Simulation summary

aluminium (Fm-3m), perfect a/2⟨110⟩ edge dislocation with a ⟨110⟩ line on {001}, Burgers vector 1/2⟨110⟩, line along ⟨110⟩, glide plane (001), core structure: spread on (001), dipole array with cores 42 Å apart by RPBE on PBEsol geometries (remark: not checked against measurements; the shear moduli aren't converged) => core energy above that of the lowest structure in PBEsol 0.028 eV/Å